Simulation summary

crystal & space group & functional & remark & result \\
\hline
HfSiO$_{4}$(101)/NaAlF$_{4}$(010) stack & - & r2SCAN+rVV10 & - & interface separation energy 1.12 J m⁻²; smallest cross-interface atomic separation 2.13 Å; interface dipole (ID) 1.02 eV \\
ScHCl (2L) & - & r2SCAN+rVV10 & this method failed a lab check: normal stiffness & normal stiffness 51.3 GPa/nm \\
film of FeCo(110) on OsP$_{2}$(010) & - & r2SCAN+rVV10 with HSE06 band edges & this method failed a lab check: a barrier's change between two metals on one substrate & electron Schottky barrier 0.137 eV; hole Schottky barrier 1.24 eV \\
SnO/MoS$_{2}$ van der Waals heterostructure & - & r2SCAN+rVV10 with HSE06 band edges & this method failed a lab check: barrier for holes & ΔE$_{v}$ (MoS$_{2}$ relative to SnO) -0.00888 eV \\
I4/mcm Cr5B3(101) on P42/n Zr3Ge(100) & - & r2SCAN+rVV10 & - & interface separation energy 4.88 J m⁻²; smallest cross-interface atomic separation 2.36 Å; Φ(Cr$_{5}$B$_{3}$) − Φ(Zr$_{3}$Ge) 1.37 eV \\
FeRh(100)/SrAgP(10$\bar{1}$0) stack & - & r2SCAN+rVV10 & this method failed a lab check: work of separation & interface separation energy 1.94 J m⁻² \\
P-3m1 Ge2Sb2Te5(0001) on P63mc InN(0001)A & - & r2SCAN+rVV10 with HSE06 band edges & - & ΔE$_{v}$ (Ge$_{2}$Sb$_{2}$Te$_{5}$ relative to InN) 1.53 eV; ΔE$_{c}$ (Ge$_{2}$Sb$_{2}$Te$_{5}$ relative to InN) 1.18 eV \\
AlIn$_{2}$N$_{3}$ & Cmc2$_{1}$, no. 36 & HSE06 & - & HSE06 Fermi surface complexity factor for electrons 0.9; HSE06 electron effective mass along the lightest direction 0.18 mₑ; maximum eigenvalue of the electron effective mass tensor at the HSE06 level 0.19 mₑ; minimum vertical separation between the two lowest conduction bands near the CBM (HSE06) 2.54 eV; assured Fermi surface complexity factor for electrons from HSE06 0.9; assured DOS mass m$_{d}$* for electrons from HSE06 0.18 mₑ \\
rhombohedral Al$_{2}$O$_{3}$(01$\bar{1}$2) with a HgI$_{2}$(001) overlayer & - & r2SCAN+rVV10 with HSE06 band edges & - & ΔE$_{v}$ (HgI$_{2}$ relative to Al$_{2}$O$_{3}$) 1.75 eV; ΔE$_{c}$ (HgI$_{2}$ relative to Al$_{2}$O$_{3}$) -4.68 eV \\
Pm-3m ErMg(110) on Pnma Co2Si(100) & - & r2SCAN+rVV10 & - & interface separation energy 4.20 J m⁻²; smallest cross-interface atomic separation 2.46 Å; Φ(ErMg) − Φ(Co$_{2}$Si) -0.201 eV \\
IrZr electrode on amorphous ZrO$_{2}$ & - & r2SCAN with HSE06 band edges & a learned potential made the glass; doubtful & hole Schottky barrier 4.05 eV \\
P63/mmc Zr2InN(0001) on Fm-3m HoN(100) & - & r2SCAN+rVV10 & - & smallest cross-interface atomic separation 2.33 Å; interface dipole (ID) 2.04 eV \\
LuNbO$_{4}$(010) with a HfS$_{3}$(001) overlayer & - & r2SCAN+rVV10 with HSE06 band edges & - & ΔE$_{v}$ (HfS$_{3}$ relative to LuNbO$_{4}$) 1.69 eV; ΔE$_{c}$ (HfS$_{3}$ relative to LuNbO$_{4}$) -1.58 eV \\
Cmcm TlI(010) on Fd-3m Si(100), fit 3 & - & r2SCAN+rVV10 & - & interface separation energy 0.646 J m⁻²; smallest cross-interface atomic separation 2.55 Å; interface dipole (ID) -0.827 eV \\
ZnO/Mg$_{0.0625}$Cd$_{0.125}$Zn$_{0.8125}$O interface, (0001) orientation, at the in-plane lattice constant of ZnO & - & HSE06 + spin-orbit coupling & - & ΔE$_{c}$ (Mg$_{0.0625}$Cd$_{0.125}$Zn$_{0.8125}$O relative to ZnO) -0.210 eV; theoretical energy gap of ZnO 2.47 eV; theoretical energy gap of Mg$_{0.0625}$Cd$_{0.125}$Zn$_{0.8125}$O 2.22 eV \\
Cu$_{4}$PdCa & Cmmm, no. 65 & r²SCAN & - & modulus of elasticity in shear 50 GPa; modulus of elasticity 131 GPa \\